Computed values

HSE06 run on 2 F at a regular As–As bond near the interface of Al2O3 on GaAs(001) with an As-terminated surface, 1.0 Å below the upper Al2O3/As-terminated GaAs(001) interface (interface 1), in the GaAs (remark: one site in one model; the passivant doesn't stay bonded at the defect; the defect moves or rebonds away from this site; not checked against measurements) finished: binding energy (positive if bound) relative to 2 separate atoms of interstitial F 8.9 Å into the GaAs (Fermi level at the VBM of GaAs) = 4.72 eV, binding energy (positive if bound) relative to 2 separate atoms of interstitial F 8.9 Å into the GaAs (Fermi level at mid-gap of GaAs) = 5.40 eV, binding energy (positive if bound) relative to 2 separate atoms of interstitial F 8.9 Å into the GaAs (Fermi level at the CBM of GaAs) = 5.40 eV